Calculated properties

Q: What does r2SCAN+D3(BJ) give for a two-dimensional structure of Ta2Te2Se in C2/m (1 layer)?
A: The workfunction is 4.9 eV.

Q: What does PBEsol+D3(BJ) give for a thin film exposing the (010) face of AgAlTe2 (about 9 Å thick ({110} on the underlying cubic axes))?
A: The ionization potential (IP) is 4.8 eV.